{"compound": "isolated system of two neutral lutetium atoms", "system": "lowest-energy electronic solution found, classical scattering integral over the repulsive part of the pair potential, energy as ECM", "method": "scalar-relativistic ωB97M-V", "remark": "not checked against measurements", "momentum-transfer cross section (at 100 eV) [Å²]": 5.10, "momentum-transfer cross section (at 300 eV) [Å²]": 3.37, "momentum-transfer cross section (at 1000 eV) [Å²]": 2.05, "momentum-transfer cross section (at 3000 eV) [Å²]": 1.22}
{"compound": "isolated Os⁰–Tl⁰ atom pair", "system": "lowest-energy electronic solution found, classical scattering integral over the repulsive part of the pair potential, energy as ECM", "method": "scalar-relativistic PBE0", "remark": "not checked against measurements", "momentum-transfer cross section (at 100 eV) [Å²]": 5.94, "momentum-transfer cross section (at 300 eV) [Å²]": 3.91, "momentum-transfer cross section (at 1000 eV) [Å²]": 2.31, "momentum-transfer cross section (at 3000 eV) [Å²]": 1.35}